First-principles data

## Pb2Ti3O8 [C2/m], +1% isotropic strain within the (010) plane
r2SCAN results
calculated minimum direct band gap: 2.199 eV